* Cr5F12 (C2/m): r2SCAN+U crystallographic density Dx 3.23 g/cm³, decomposition energy ΔEd (compound minus competing phases) 63 meV atom⁻¹
* NH4Cl (F-43m): PBE crystallographic density Dx 0.88 g/cm³, cohesive energy 3.26 eV/atom [experiment: NH4Cl (sal ammoniac, α): density = 1.53 g/cm³; NH4Cl (solid, Pm-3m): cohesive energy = 1780 kJ/mol (standard enthalpy of atomisation)]
* CdZn(SeCN)4 (I-4): r²SCAN crystallographic density Dx 3.21 g/cm³, decomposition energy ΔEd (compound minus competing phases) 346 meV atom⁻¹, cohesive energy 4.34 eV/atom [experiment: density = 3.338 g/cm³ (tetragonal, single crystal, X-ray density)]
* orthorhombic Na2CrO4: PBE+U crystallographic density Dx 2.68 g/cm³ [experiment: density = 2.723 g/cm³ (orthorhombic, 298 K)]
* KCON (R-3c): r2SCAN+rVV10 crystallographic density Dx 2.45 g/cm³, decomposition energy ΔEd (compound minus competing phases) -58 meV atom⁻¹, cohesive energy 5.25 eV/atom
* triclinic RbNbO3: PBE crystallographic density Dx 4.14 g/cm³, decomposition energy ΔEd (compound minus competing phases) -109 meV atom⁻¹, cohesive energy 5.94 eV/atom
* Tl4TeO5 (P-1): r2SCAN+rVV10 crystallographic density Dx 9.45 g/cm³, cohesive energy 3.57 eV/atom
* La2AgO4 (I4/mmm): r²SCAN crystallographic density Dx 6.97 g/cm³, decomposition energy ΔEd (compound minus competing phases) 254 meV atom⁻¹, cohesive energy 5.64 eV/atom, Fermi-level density of states 0.13 per eV per atom
* Mo2MnB2 (P4/mbm): PBE crystallographic density Dx 8.39 g/cm³, decomposition energy ΔEd (compound minus competing phases) -22 meV atom⁻¹, cohesive energy 6.28 eV/atom, Fermi-level density of states 0.46 per eV per atom
* V2O(PO4) (Fddd): PBE crystallographic density Dx 3.89 g/cm³, decomposition energy ΔEd (compound minus competing phases) 33 meV atom⁻¹, cohesive energy 5.89 eV/atom, Fermi-level density of states 0.72 per eV per atom
* HgTe (I41/amd): r2SCAN+D4 crystallographic density Dx 9.20 g/cm³, decomposition energy ΔEd (compound minus competing phases) 265 meV atom⁻¹, Fermi-level density of states 0.56 per eV per atom [experiment: HgTe (coloradoite, F-43m): density = 8.09 g/cm³ (given as specific gravity of mineral)]
* Pd2Sn3Sb (P-4m2): r²SCAN crystallographic density Dx 8.27 g/cm³, cohesive energy 3.72 eV/atom, Fermi-level density of states 0.396 per eV per atom
* Ba(BF4)2 (C2/m): r²SCAN crystallographic density Dx 3.72 g/cm³, decomposition energy ΔEd (compound minus competing phases) -87 meV atom⁻¹, cohesive energy 5.45 eV/atom
* CaNi2Ge2 (I4/mmm): PBEsol crystallographic density Dx 6.26 g/cm³, Fermi-level density of states 0.60 per eV per atom
* CeIBr2 (Cmcm): r2SCAN+U crystallographic density Dx 5.07 g/cm³, decomposition energy ΔEd (compound minus competing phases) 10 meV atom⁻¹
* Fe2CoRhIr2 (P-3m1): r²SCAN crystallographic density Dx 13.59 g/cm³, decomposition energy ΔEd (compound minus competing phases) 66 meV atom⁻¹, cohesive energy 5.72 eV/atom, Fermi-level density of states 0.58 per eV per atom